* Mo2N(001) slab (β phase, Mo/N termination) with MoO(NH)(OH)Cl2 adsorbed: rev-vdW-DF2 N-H bond length within the adsorbate 1.02 Å, longest Mo-O bond length within the adsorbate 2.10 Å, O-H bond length within the adsorbate 0.97 Å
* Ta(NH2)I2/ε-TaN(10-11) (N-terminated surface): rev-vdW-DF2 (remark: some starts fell apart, so it may be short-lived) N-H bond length within the adsorbate 1.03 Å
* CH3NHCH2 on Al/Co-terminated CoAl(110): rev-vdW-DF2 N-H bond length within the adsorbate 1.03 Å
* CH2C(CH2)NH on a NiSi(010) surface terminated by both Ni and Si atoms (indexed with b < a < c): rev-vdW-DF2 N-H bond length within the adsorbate 1.03 Å
* Ti(NH2)Cl adsorbed on N/Ti-terminated TiN(100): rev-vdW-DF2 N-H bond length within the adsorbate 1.02 Å
* Hf(NH)I2 on Hf/N-terminated HfN(100): rev-vdW-DF2 (remark: the program warned about an electronic state) N-H bond length within the adsorbate 1.02 Å